When Bi$_2$Ag$_2$CaLi$_2$ in R-3m is calculated with PET-OMAD-S (machine-learned potential), the lowest q = 0 optical phonon frequency ν$_{opt}$ (minus sign if imaginary) is 36.80 cm⁻¹.